crystal	symmetry	case	method	remark	result
HfZrO4	Pc, No. 7	H interstitial defect next to a La atom occupying a Zr lattice site, polar orthorhombic phase, Hf and Zr in alternate (001) planes, charge +1, spin 1/2, about C1 symmetry, nucleus: O with 1 O at 2.07 Å, 2 Hf at 2.19 to 2.34 Å and 2 Zr at 2.22 to 2.26 Å, 2.07 Å from the atom with the most spin	DD-PBE0 on HSE06 geometries	a lower, rearranged state exists	isotropic ¹⁷O hyperfine coupling a -69.3 MHz; axial ¹⁷O hyperfine coupling b (A∥ = a + 2b) -65.7 MHz; quadrupole coupling eQVzz/h of ¹⁷O -6.44 MHz; net spin on the atom (in its Voronoi cell) 0.402 electrons
rutile SnO2	P4_2/mnm, No. 136	Nb atom occupying a Sn lattice site next to an Al atom occupying a Sn lattice site, charge +1, spin 1/2, about Cs symmetry, nucleus: O with 1 Al at 1.93 Å and 2 Sn at 2.10 Å, 2.69 Å from the atom with the most spin, mean of 2 alike	r2SCAN on HSE06 geometries	in a test radical the isotropic part was over 25% off the all-electron value	isotropic ¹⁷O hyperfine coupling a -10.4 MHz; axial ¹⁷O hyperfine coupling b (A∥ = a + 2b) -12.2 MHz